{"formula": "free-standing α-Ga2O3(11-20) slab (corundum, R-3c) with 6 cation layers", "case": "indexed on a 5.0 × 5.0 × 13.4 Å cell, with 4 H2O taken up on each face per 39 Å² cell", "xc": "r2SCAN on r2SCAN+rVV10 geometries", "remark": "not checked against measurements", "energy relative to the bulk β (C2/m) phase and free H2O at 0 K [meV per cation]": -72.9, "energy of the crystal that it was cut from relative to the bulk β (C2/m) phase [meV per cation]": 28.6}
{"formula": "rupture of the Si–N linkage upon HF2⁻ attack on Si(NHSiH3)2F–NHSiH3 (a molecular model of silicon nitride) in aqueous media", "case": "3 further explicit waters, etchant at 1 mol/L, associative path", "xc": "r2SCAN-D4/SMD//B3LYP-D4", "remark": "this method missed its lab check", "Gibbs free energy of association of the separated reactants into the reactant complex at 25 °C [kJ mol⁻¹]": 15.7, "ΔG of TS1 for Si-F bond formation at 25 °C with respect to the separate reactants [kJ mol⁻¹]": 31.8, "free energy of intermediate 1 (adduct) at 25 °C with respect to the separated reactants [kJ mol⁻¹]": 5.3, "relative Gibbs energy of TS2 (2 H transfers, 25 °C, separated reactants = 0) [kJ mol⁻¹]": 15.0, "Gibbs free energy change from the separated reactants to the second intermediate, an adduct, at 25 °C [kJ mol⁻¹]": -6.1, "ΔG(TS3, Si–N cleavage) vs. separated reactants at 25 °C [kJ mol⁻¹]": 6.9}
{"formula": "CaNi2Si", "sg": "P63/mmc", "xc": "DFT-PBEsol", "remark": "not checked against measurements", "ballistic conductance per unit area across the (0001) plane [×10¹⁵ S/m²]": 0.358, "ballistic conductance per unit area across the (10-10) plane [×10¹⁵ S/m²]": 0.944, "ballistic conductance per unit area across the (11-20) plane [×10¹⁵ S/m²]": 0.924, "ballistic conductance per unit area across the (10-11) plane [×10¹⁵ S/m²]": 0.900, "average Sharvin conductance per unit area over all plane orientations [×10¹⁵ S/m²]": 0.779}
{"formula": "hydrogenated amorphous silicon carbonitride (SiCN:H) with 39% H (modelled as Si36N22C28H54)", "case": "one Ar atom, at one cell's lowest site, centred 2.74 Å from the nearest atom of the undisturbed glass, closest contact Ar to H 2.75 Å", "xc": "PBE0-D3(BJ) on r2SCAN+rVV10 geometries", "remark": "not checked against measurements; the glass is a bond-switching model", "gas insertion energy E_ins (w.r.t. the free gas, negative for binding) [eV]": -0.21}